1. C26H42N4 [P-1, #2]: HSE06 theoretical band gap 3.94 eV
2. La3Ag4Al4 [Immm, #71]: r2SCAN interband ε2 (3 eV) 6.7, interband ε2 (5 eV) 8.0